First-principles data

Crystal & System & Theory & Remark & Result \\
\hline
a free-standing (001) film of 6 cation layers cut from monoclinic (P21/c) HfO2 & with 1 × (O replaced by 2 Cl) on each face per 26 Å² cell & r2SCAN+rVV10 & the same calculation in HSE06 missed its lab check; the k-mesh can miss a band edge & ionization energy (IE) from the bulk VBM to the mean vacuum level of the two faces 8.39 eV \\
a free-standing (001) film of 6 cation layers cut from polar orthorhombic (Pca21) Hf0.5Zr0.5O2 & polar axis c, Hf and Zr in alternate planes, 1×2 cell, with 3 × (OH⁻ added on the positive face and H⁺ added on the negative face) per 53 Å² cell & HSE06 on r2SCAN+rVV10 geometries & this method missed its lab check; sensitive to the arrangement of H; the k-mesh can miss a band edge & bulk-referenced ionization potential of the positively polarized surface 8.13 eV; ionisation energy I from bulk Ev at the surface with negative bound charge 7.41 eV \\
isolated slab with 6 metal-atom layers built from bulk ferroelectric Pca21 HfO₂ in the (100) orientation & polar axis c, 1×2 cell, bare, doped with 2 Gd for Hf and 1 O vacancy per 51 Å² cell, dopants in the middle layers & one-shot HSE06 on r2SCAN+rVV10 orbitals and geometries & not checked against measurements; the doped film is only metastable; the k-mesh can miss a band edge; 4f levels left out & higher of the two faces' vacuum levels minus the valence band edge energy 8.44 eV; IE (lower-E_vac face) 8.00 eV; EEA on the high-vacuum-level side of the film 3.40 eV; electron affinity (EA) on the lower-vacuum-level side 2.96 eV; calculated energy band gap (counting any surface states) 5.04 eV \\
a free-standing (111) film of 5 cation layers cut from cubic (Fm-3m) ZrO2 & in-plane lattice relaxed, with areas as cut, bare, held to its symmetry & one-shot HSE06 on r2SCAN+rVV10 orbitals and geometries & not checked against measurements; keeps its phase only while its symmetry is held; the k-mesh can miss a band edge & ionisation potential averaged over the two faces 8.15 eV; electron affinity χ (two-surface average) 2.83 eV; calculated energy band gap (counting any surface states) 5.32 eV \\
free-standing TiO₂(100) thin film (rutile, P42/mnm, 6 cation layers) & εxx = εyy = +2%, clean slab & HSE06 on r2SCAN+rVV10 geometries & this method missed its lab check; the k-mesh can miss a band edge & ionization energy (IE) from the bulk VBM to the mean vacuum level of the two faces 8.36 eV \\
theta-Al₂O₃ (001) slab model (space group C2/m, 4 cation layers, no substrate) & indexed with a = 11.8 Å, b = 2.9 Å, c = 5.6 Å, no adsorbates & r2SCAN+rVV10 & the same calculation in HSE06 missed its lab check; it may have no barrier to the lower form; only metastable; the k-mesh can miss a band edge & ionization energy (IE) from the bulk VBM to the mean vacuum level of the two faces 7.68 eV \\
free-standing (101) slab of tetragonal (P42/nmc) ZrO₂ with 6 cation layers & indexing cell 3.6 × 3.6 × 5.2 Å, adsorbates: none, defects per 45 Å² cell: 2 La_Zr and 1 V_O, dopant location: middle layers & one-shot HSE06 on r2SCAN+rVV10 orbitals and geometries & not checked against measurements; the doped film is only metastable; the k-mesh can miss a band edge & higher of the two faces' vacuum levels minus the valence band edge energy 7.89 eV; IE (lower-E_vac face) 7.40 eV; EEA on the high-vacuum-level side of the film 2.94 eV; electron affinity (EA) on the lower-vacuum-level side 2.45 eV; calculated energy band gap (counting any surface states) 4.95 eV \\
a free-standing (110) film of 8 cation layers cut from cubic (fluorite, Fm-3m) CeO2 & with 1 NH3 taken up on each face per 42 Å² cell & one-shot HSE06 on r2SCAN+rVV10 orbitals and geometries & this method missed its lab check; sensitive to the arrangement of H; the k-mesh can miss a band edge & ionization energy (IE) from the bulk VBM to the mean vacuum level of the two faces 5.42 eV \\
unsupported slab model of β-Ga₂O₃(010) built from 7 cation layers of the C2/m crystal & indexed with a = 12.2 Å, b = 3.0 Å, c = 5.8 Å, no adsorbates & one-shot HSE06 on r2SCAN+rVV10 orbitals and geometries & this method missed its lab check; it may have no barrier to the lower form; only metastable; the k-mesh can miss a band edge & E_vac − E_VBM(bulk) on the side with the higher vacuum level 8.55 eV; IE from the bulk valence band edge (lower-E_vac face) 8.36 eV \\